bare Ir(111) surface, surface Ir atom (bonded to 9 Ir, and to P of the adsorbate; 0.1 Å above the adsorbate-free surface's top heavy atom) beside reacted PH3 (split into PH2 (on Ir) and H (on Ir)), θ = 0.98 nm⁻² by RPBE ΔSCF on r2SCAN+rVV10 geometries (remark: its lab check passed, but had no case like this; other products may be lower) → Ir 4f7/2 core-level binding energy relative to E_F (calibrated against one experimental peak) 60.63 eV, ΔE_B(Ir 4f7/2) relative to the substrate line -0.18 eV